Computed values

HSE06 hybrid DFT run on orthorhombic AgBiSe3 (Cmcm) finished: computed band gap = 0.00 eV
r2SCAN meta-GGA run on tetragonal NiRhVZn (P4mm) finished: number of 3d electrons per zinc atom in filled states = 10, mean energy of the filled zinc 3d states measured from the Fermi level = -7.36 eV
r2SCAN meta-GGA run on V3Cr2Al (P4/mmm) finished: average Bader charge of V = 0.38 e, average Bader charge of Cr = -0.45 e, average Bader charge of Al = -0.24 e
r2SCAN meta-GGA run on cubic GeTi3 (Pm-3m) finished: electric field gradient Vzz at Ti = -5.27 ×10²¹ V/m², electric field gradient asymmetry η at the titanium nucleus = 0.00, absolute value of the nuclear quadrupole coupling constant of titanium = 31.5 MHz, highest pure quadrupole resonance frequency of titanium = 6.75 MHz, electric field gradient Vzz at Ge = 0.00 ×10²¹ V/m²